DFT results

Q: What does PET-OMat-S (machine-learned potential) give for TaNbSi2C4 (P3m1) (-4.5% biaxial strain in the (10-10) plane)?
A: The volume is 12 Å³/atom.